Relaxed structures from a DFT study of these cases:
- a 2-atom Sn cluster on monolayer 1T-PtSe2
- a single Sn adatom on monolayer 1T-PtSe2
- a 3-atom Sn cluster on monolayer 1T-PtSe2
- a 4-atom Sn cluster on monolayer 1T-PtSe2
- a 5-atom Sn cluster on monolayer 1T-PtSe2
- a 6-atom Sn cluster on monolayer 1T-PtSe2

They can include metastable forms and reference structures, such as a clean host or a free molecule. Learned potentials proposed many of the starting structures, and made any amorphous part.

A slab (Pt16Se32Sn6), relaxed in rev-vdW-DF2:
54
Lattice="14.8747 0 0 7.4374 12.8819 0 0 0 21.3984" pbc="T T F"
Se 3.719 2.147 2.008
Se 11.159 2.14 2.022
Se 14.875 2.138 2.028
Se 7.438 2.184 1.974
Se 5.603 5.357 1.98
Se 9.274 5.358 1.985
Se 13.035 5.367 2.029
Se 16.732 5.378 2.037
Se 7.438 8.599 2.033
Se 11.167 8.609 2.043
Se 9.293 11.806 2.038
Se 13.02 11.79 2.045
Se 16.734 11.785 2.045
Se 20.452 11.806 2.041
Se 14.864 8.586 2.083
Se 18.576 8.599 2.051
Pt 7.438 0.021 3.325
Pt 1.865 3.217 3.346
Pt 5.581 3.225 3.325
Pt 9.292 3.223 3.33
Pt 3.732 6.434 3.334
Pt 7.436 6.438 3.335
Pt 11.149 6.435 3.321
Pt -0.001 -0.001 3.366
Pt 3.72 0.004 3.351
Pt 13.016 3.215 3.353
Pt 14.881 6.423 3.393
Pt 9.296 9.664 3.372
Pt 13.004 9.673 3.41
Pt 16.728 9.658 3.406
Pt 20.451 9.661 3.369
Pt 18.591 12.88 3.362
Se 1.867 1.078 4.68
Se 5.586 1.089 4.662
Se 9.286 1.087 4.667
Se 13.011 1.075 4.688
Se 3.731 4.292 4.664
Se 7.435 4.293 4.656
Se 11.15 4.301 4.664
Se 14.883 4.267 4.689
Se 5.582 7.5 4.675
Se 9.301 7.497 4.672
Se 12.991 7.487 4.706
Se 16.751 7.492 4.725
Se 7.435 10.734 4.697
Se 18.598 10.74 4.705
Se 11.141 10.76 4.712
Se 14.872 10.771 4.72
Sn 14.855 8.743 7.088
Sn 11.783 7.005 7.411
Sn 12.322 9.694 8.366
Sn 14.031 6.949 9.296
Sn 14.977 9.838 9.858
Sn 12.444 8.602 11.086
